Computed values

crystal	space group	theory	formation energy [eV atom⁻¹]	measured
titanite (CaTiSiO5)	C2/c, #15	optB88-vdW	-3.31	CaTiSiO5 (sphene): formation enthalpy = -621.95 kcal/mol (298 K)
δ-YH2	Fm-3m	r2SCAN+D3	-0.83	formation enthalpy = -226 kJ/mol (from hydrogen-saturated metal and H2 gas, van't Hoff plot)
chalcopyrite CdSiP2	-	revTPSS	-0.17	formation enthalpy = -108.8 kJ/mol
monoclinic NbS2Cl2	C2/m, #12	BEEF-vdW	-1.10	-
orthorhombic LuSi	Cmcm, #63	vdW-DF2	-0.53	-
monoclinic ZrCl4	P2/c, #13	r2SCAN-L	-2.04	formation enthalpy = -980.5 kJ/mol (single crystal, 298 K)
YCl3	C2/m	r2SCAN0	-2.69	formation enthalpy = -1025 kJ/mol (monoclinic)
L21 Pd2ZrSn	-	DFT (PBEsol)	-0.77	-